Calculated properties

1. CoNi in R-3m, at 9 GPa: BLYP+SOC average DOS within approximately ±0.2 eV of the Fermi level 1.045 states/eV per atom, largest single-site spin moment (m_max) 1.565 μ_B, maximum absolute site-resolved orbital moment m_orb 0.062 μ_B; vs experiment: CoNi (Fm-3m) at ambient pressure: ordered moment 1.8 μB (for Co, neutron diffraction)
2. Ga₄Al₃N₃As₄ in Imm2, +3% biaxial strain in the (010) plane, other dimensions held: PET-OMat-S (machine-learned potential) elastic strain energy 19.71 meV atom⁻¹, mean in-plane stress (negative in compression) 5.604 GPa
3. TaCr₂MnO₈ in Cm: PBEsol+DMFT calculated bandgap energy 0.00 eV
4. AlIn5P6 in P31m: B1WC calculated lowest direct bandgap 1.853 eV